{"formula": "orthorhombic Zn₄NiPtLa₂", "sg": "#38", "xc": "r2SCAN+rVV10", "formation energy [eV per atom]": -0.6}
{"formula": "tetragonal TiZrAs", "sg": "#139", "xc": "r2SCAN-L", "remark": "doubtful: it includes the strain energy of another functional's geometry", "formation energy [eV per atom]": -1.0}